Within MACE-MPA-0 (machine-learned potential), SnMgLi<sub>2</sub>S<sub>4</sub> in I-4 is found to have an arithmetic mean of the Voigt and Reuss shear moduli of 17.37 GPa, a Young's modulus (Voigt–Reuss–Hill average) of 44.55 GPa, an elastic stiffness c11 of 46.50 GPa, an elastic stiffness c12 of 24.07 GPa, an elastic stiffness c13 of 29.57 GPa and an elastic stiffness c33 of 48.45 GPa. Within PBEsol, In<sub>6</sub>ZrHf in I4mm is found to have a cell volume per atom of 21.6 Å^3/atom. Bi2Os2O7 in Fd-3m was studied in r2SCAN, where its formation energy per atom equals -1.14 eV per atom. Within mBEEF, W2MoGa2 in P4/mbm is found to have a near-Fermi-level density of states (DOS, window half-width ≈ 0.2 eV) of 0.628 states/eV per atom.